DFT results

Within HSE06@PBE, MgZn7S8 (space group P3m1) (+1% biaxial strain in the (0001) plane) is found to have a calculated smallest direct gap of 3.256 eV.
Within mBJ, Cu$_{2}$H$_{2}$OS (space group Pm) ((001) biaxial strain, ε = +0.8%) is found to have a calculated smallest direct gap of 0.845 eV.
vacancy-ordered double perovskite K$_{2}$SnBr$_{6}$ (space group Fm$\bar{3}$m) was studied in HSE06@PBE, where its calculated smallest direct gap equals 2.213 eV.
ordered In$_{0.5}$Ga$_{0.5}$S$_{0.125}$Se$_{0.875}$ (space group Pm) ([010] axis strained uniaxially by +2.4%) was studied in HSE06@PBE, where its calculated smallest direct gap equals 1.013 eV.
Within DFT (PBEsol), Pb3ZrO5 (space group I4/mcm) (at 1.5 GPa) is found to have a calculated smallest direct gap of 1.581 eV.
AuSi$_{2}$N$_{3}$ (space group Cmc2$_{1}$) was studied in DFT (LDA), where its calculated smallest direct gap equals 1.782 eV.
Within DFT (LDA), InAlO$_{3}$ (space group R32) is found to have a calculated smallest direct gap of 2.874 eV.
Within HSE06@PBE, ordered ZnS$_{0.75}$Se$_{0.25}$ (space group P3m1) ((11$\bar{2}$0) biaxial strain, ε = +0.5%) is found to have a calculated smallest direct gap of 2.666 eV.
ordered BaZr$_{0.5}$Ti$_{0.5}$O$_{3}$ (space group Fm$\bar{3}$m) was studied in revPBE, where its calculated smallest direct gap equals 2.330 eV.
LiBiTiSnO6 (space group R3) was studied in DFT (PBE), where its calculated smallest direct gap equals 2.210 eV.
Within r2SCAN0, HfZrGe2O8 (space group Pmmm) (+2% biaxial strain in the (001) plane) is found to have a calculated smallest direct gap of 3.319 eV.
Ge$_{5}$Si$_{9}$ (space group R3m) was studied in HSE03, where its calculated smallest direct gap equals 1.425 eV.
Within GW (G0W0@LDA), ScInN2 (space group P4/mmm) (+0.75% uniaxial strain along [001]) is found to have a calculated smallest direct gap of 1.713 eV.
Within DFT (LDA), Zn$_{3}$S$_{2}$Te (space group P3m1) ((0001) biaxial strain, ε = +1%) is found to have a calculated smallest direct gap of 0.268 eV.
Cs$_{2}$SnBr$_{3}$I$_{3}$ (space group R3m) was studied in GLLB-SC, where its calculated smallest direct gap equals 1.603 eV. When Cs2SnBr3I3 (cubic, Fm-3m) is measured, the band gap is 1.43 eV.
Within WC, CaCd$_{2}$As$_{2}$ (space group P$\bar{3}$m1) ((0001) biaxial strain, ε = -1.5%) is found to have a calculated smallest direct gap of 0.323 eV.
Within HSE06@PBE, ordered Cd$_{2}$Sn$_{0.5}$Si$_{0.5}$O$_{4}$ (space group I$\bar{4}$) ([001] axis strained uniaxially by -1.5%) is found to have a calculated smallest direct gap of 2.470 eV.
Within PBEsol0, ordered Cd$_{0.5}$Zn$_{0.5}$O (space group P3m1) ((0001) biaxial strain, ε = -1%) is found to have a calculated smallest direct gap of 2.049 eV.
ordered Sn$_{0.5}$Si$_{0.5}$O$_{2}$ (space group Cmmm) ([100] axis strained uniaxially by +0.8%) was studied in GW (G0W0@PBE), where its calculated smallest direct gap equals 4.053 eV.
Within HSE03, Rb$_{2}$HfF$_{6}$ (space group P$\bar{3}$m1) is found to have a calculated smallest direct gap of 8.950 eV.
Within DFT (PBEsol), KO$_{4}$Br (space group I4$_{1}$/a) is found to have a calculated smallest direct gap of 3.117 eV.
Within vdW-DF-cx, cubic perovskite BaZrO$_{3}$ (-2.4% axial strain along [110] at fixed cross-section) is found to have a calculated smallest direct gap of 3.191 eV. When unstrained BaZrO3 (cubic perovskite, Pm-3m) is measured, the smallest direct gap is 5.3 eV (Γ-Γ).
Within r2SCAN+D3(BJ), H$_{2}$SeO$_{3}$ (space group P1) (external pressure of 4 GPa) is found to have a calculated smallest direct gap of 5.104 eV.
Within DFT (PBE), ordered In$_{0.25}$Ga$_{0.25}$Al$_{0.5}$N (space group P3m1) is found to have a calculated smallest direct gap of 1.199 eV.